Formula & Symmetry & Case & Functional & Remark & Result \\
\hline
tantalum disilicide & P6222 & Au dopant on a Ta site (AuTa) & PBEsol on r2SCAN geometries & not checked against measurements & heat of solution of gold (references: bulk Au and bulk Ta) 3.57 eV \\
dititanium nitride & P42/mnm & Sn dopant on a N site (SnN), element-rich limits at μi = μi(pure element) or where a vacancy formation energy reaches zero, other compounds neglected & r²SCAN & not checked against measurements & solution energy of Sn under Ti-rich conditions, relative to bulk Sn 5.23 eV; solution energy of Sn under N-rich conditions, relative to bulk Sn 9.63 eV \\
interstitially incorporated Zn in amorphous Ta36Si14N50 & - & initially placed in the largest voids and relaxed, averaged over sites & PBEsol on r2SCAN geometries & not checked against measurements; a learned potential made the glass; the glass settled further at some sites & formation energy with μ_Zn = E(bulk Zn) 0.58 eV \\
an extra Ga atom in organosilicate glass (SiCOH) with CH2 as a quarter of its bridges & - & charge +1, Fermi level at mid-gap, mean over cells' lowest sites & r2SCAN+rVV10 on r2SCAN geometries & not checked against measurements; the glass is a bond-switching model & formation energy with μ_Ga = E(bulk Ga) 1.54 eV; solution energy relative to a free Ga atom -1.49 eV \\
nickel monosilicide & Pnma & In dopant on a Ni site (InNi) & optB86b-vdW on r2SCAN geometries & not checked against measurements & heat of solution of indium (references: bulk In and bulk Ni) 3.93 eV \\
extra Cd atom in organosilicate glass (SiCOH) whose bridges are one-quarter CH2 & - & q = +1, midgap Fermi level, mean over the most stable site in each supercell & DD-PBE0 on r2SCAN geometries & not checked against measurements; the glass is a bond-switching model & solution energy relative to a free Cd atom 1.06 eV \\
interstitial Ru impurity in hydrogenated silicon nitride dielectric (amorphous SiN:H, [H] = 20 at.%) & - & q = +3, midgap Fermi level, mean over the most stable site in each supercell & DD-PBE0 on r2SCAN geometries & not checked against measurements; the glass is a bond-switching model; charge or spin leaves the guest in some cells; the guest binds to a flaw of the glass in some cells; this method may prefer other sites & solution energy relative to a free Ru atom 0.66 eV \\
scandium trialuminide & Pm-3m & Fe dopant on an Al site (FeAl), element-rich limits at μi = μi(pure element) or where a vacancy formation energy reaches zero, other compounds neglected & RPBE on r2SCAN geometries & not checked against measurements & solution energy of Fe under Al-rich conditions, relative to bulk Fe 0.32 eV; solution energy of Fe under Sc-rich conditions, relative to bulk Fe -0.26 eV \\
iron & Im-3m & N in an interstitial position (N(i)), ferromagnetic state, energetically preferred site, 6-fold Fe-coordinated N, NH3 as N source and H2 as by-product & r2SCAN on rescaled RPBE geometries & the same calculation in RPBE missed its lab check on heats of solution; this functional tends to overestimate metals' moments & energy of solution ΔE_sol (ZPE not included) 0.68 eV; heat of solution with the ZPE correction calculated in RPBE 0.26 eV \\
an extra Li atom in porous organosilicate glass (SiCOH) with two methyl groups to three Si & - & charge +1, Fermi level at mid-gap, mean over cells' lowest sites & r2SCAN+rVV10 on r2SCAN geometries & not checked against measurements; the glass is a bond-switching model & formation energy with μ_Li = E(bulk Li) -1.38 eV; solution energy relative to a free Li atom -3.00 eV \\
interstitially incorporated Sc in amorphous SiO2 & - & charge state 0, ground-state site in each structural model, averaged over models & DD-PBE0 on r2SCAN geometries & not checked against measurements; a learned potential made the glass & solution energy relative to a free Sc atom -2.71 eV \\
TaC & Fm-3m & Au on Ta's site, rich limits set by the pure elements or spontaneous vacancies, ignoring other compounds & r²SCAN & not checked against measurements & solution energy of Au under Ta-rich conditions, relative to bulk Au 6.03 eV; solution energy of Au under C-rich conditions, relative to bulk Au 5.40 eV \\
interstitially incorporated Li in amorphous Y2Si2O7 & - & q = +1, midgap Fermi level, mean over the most stable site in each supercell & DD-PBE0 on r2SCAN geometries & not checked against measurements; a learned potential made the glass; the glass settled further in some cells & solution energy relative to a free Li atom -4.11 eV \\
molybdenum phosphide & P-6m2 & Cu in an interstitial position (Cu(i)) & RPBE on r2SCAN geometries & not checked against measurements & heat of solution of Cu from bulk copper 3.32 eV \\
nickel monoaluminide & Pm-3m & Hf dopant on a Ni site (HfNi) & r²SCAN & not checked against measurements & heat of solution of hafnium (references: bulk Hf and bulk Ni) 2.92 eV \\
interstitial Cu impurity in hydrogenated silicon nitride dielectric (amorphous SiN:H, [H] = 20 at.%) & - & charge state 0, ground-state site in each structural model, averaged over models & r²SCAN & not checked against measurements; the glass is a bond-switching model; the glass settled further in some cells; the guest binds to a flaw of the glass in some cells & formation energy with μ_Cu = E(bulk Cu) 2.08 eV; solution energy relative to a free Cu atom -1.82 eV \\
titanium disilicide & Fddd & Rh dopant on a Ti site (RhTi), element-rich limits at μi = μi(pure element) or where a vacancy formation energy reaches zero, other compounds neglected & optB86b-vdW on r2SCAN geometries & not checked against measurements & solution energy of Rh under Ti-rich conditions, relative to bulk Rh 0.64 eV; solution energy of Rh under Si-rich conditions, relative to bulk Rh -1.01 eV \\
hydrogen-free silicon oxycarbide glass with 9 atomic percent carbon (simulated as Si42C10O64) & - & one NO molecule, min.-energy site, 1 cell, d(center–nearest atom) = 3.04 Å in pristine glass, min. contact d(N···O) = 2.99 Å & rev-vdW-DF2 on r2SCAN+rVV10 geometries & not checked against measurements; the glass is a bond-switching model; the search can miss sites where the gas takes an electron or reacts & solution energy (relative to the free gas, negative if bound) -0.33 eV \\
amorphous SiCN:H dielectric whose H atomic fraction is 39% (represented by Si36N22C28H54) & - & one Ar atom, min.-energy site, 1 cell, d(center–nearest atom) = 2.23 Å in pristine glass, min. contact d(Ar···H) = 2.72 Å & r2SCAN on r2SCAN+rVV10 geometries & not checked against measurements; the glass is a bond-switching model & solution energy (relative to the free gas, negative if bound) 0.05 eV \\
Ni & Fm-3m & interstitial O, ferromagnetic, most stable site, O next to 6 Ni, O taken from O2 gas & PBEsol on rescaled RPBE geometries & the same calculation in RPBE missed its lab check on heats of solution & energy of solution ΔE_sol (ZPE not included) 0.47 eV; heat of solution with the ZPE correction calculated in RPBE 0.50 eV \\
rhodium metal & Fm-3m & O in an interstitial position (O(i)), most stable position, O coordination: 4 Rh, O source: O2(g) & PBEsol on rescaled r2SCAN geometries & the same calculation in r2SCAN missed its lab check on heats of solution & energy of solution ΔE_sol (ZPE not included) 1.31 eV; impurity solution energy after r2SCAN zero-point correction 1.38 eV \\
interstitially incorporated Pb in amorphous Si3N4 & - & q = +2, midgap Fermi level, mean over the most stable site in each supercell & r2SCAN+rVV10 on r2SCAN geometries & not checked against measurements; a learned potential made the glass; the guest binds to a flaw of the glass in some cells & formation energy with μ_Pb = E(bulk Pb) 2.36 eV; solution energy relative to a free Pb atom -0.74 eV \\
TiAl & P4/mmm & interstitial O, most stable site, O next to 1 Al and 4 Ti, O taken from O2 gas & RPBE on rescaled r2SCAN geometries & not checked against measurements; run without spin, though r2SCAN would give the crystal moments & energy of solution ΔE_sol (ZPE not included) -3.03 eV; impurity solution energy after r2SCAN zero-point correction -2.99 eV \\
zirconium mononitride & Fm-3m & Ti dopant on a Zr site (TiZr), element-rich limits at μi = μi(pure element) or where a vacancy formation energy reaches zero, other compounds neglected & PBEsol on r2SCAN geometries & not checked against measurements & solution energy of Ti under Zr-rich conditions, relative to bulk Ti -0.02 eV; solution energy of Ti under N-rich conditions, relative to bulk Ti -2.99 eV \\
vitreous Al3O3N & - & one H2O molecule, min.-energy site, 1 cell, d(center–nearest atom) = 2.27 Å in pristine glass, min. contact d(H···O) = 1.58 Å & r2SCAN on r2SCAN+rVV10 geometries & not checked against measurements; a learned potential made the glass; for the intact gas, which may also react with the glass & solution energy (relative to the free gas, negative if bound) -0.45 eV \\
interstitially incorporated Al in amorphous Al2SiO5 & - & charge state 0, ground-state site in each structural model, averaged over models & HSE06 on r2SCAN geometries & not checked against measurements; a learned potential made the glass & solution energy relative to a free Al atom -1.90 eV \\
an extra Ru atom in amorphous ZrB2 & - & relaxed from the largest voids, mean over sites & PBEsol on r2SCAN geometries & not checked against measurements; a learned potential made the glass & formation energy with μ_Ru = E(bulk Ru) -0.33 eV \\
amorphous Si28B24N54C8H10 cell representing SiBCN with 8 at.% H & - & one CH4 molecule, lowest-energy solute site in one amorphous cell, centred 3.09 Å from the nearest atom of the solute-free host, minimum solute–host separation r(H–H) = 2.58 Å & r2SCAN+rVV10 & not checked against measurements; the glass is a bond-switching model; for the intact gas, which may also react with the glass & solution energy (relative to the free gas, negative if bound) -0.45 eV; zero-point vibrational energy (ZPVE) correction to the solution energy 0.02 eV \\
amorphous Ta3N5 & - & one H2O molecule, at one cell's lowest site, centred 2.33 Å from the nearest atom of the undisturbed glass, closest contact H to N 2.20 Å & PBE0-D3(BJ) on r2SCAN+rVV10 geometries & not checked against measurements; a learned potential made the glass; for the intact gas, which may also react with the glass & solution energy (relative to the free gas, negative if bound) -0.50 eV \\
tantalum mononitride & P-6m2 & Ag dopant on a Ta site (AgTa) & r²SCAN & not checked against measurements & heat of solution of silver (references: bulk Ag and bulk Ta) 5.36 eV \\
amorphous C96H54 (a-C:H, [H] = 36 at.%) & - & one HCl molecule, min.-energy site, 1 cell, d(center–nearest atom) = 2.66 Å in pristine glass, min. contact d(H···C) = 1.99 Å & r2SCAN+rVV10 & not checked against measurements; the glass is a bond-switching model; for the intact gas, which may also react with the glass & solution energy (relative to the free gas, negative if bound) -0.63 eV; zero-point vibrational energy (ZPVE) correction to the solution energy 0.04 eV \\
amorphous HfO2 & - & one Ne atom, at one cell's lowest site, centred 2.54 Å from the nearest atom of the undisturbed glass, closest contact Ne to O 2.60 Å & rev-vdW-DF2 on r2SCAN+rVV10 geometries & not checked against measurements; a learned potential made the glass & solution energy (relative to the free gas, negative if bound) 0.22 eV \\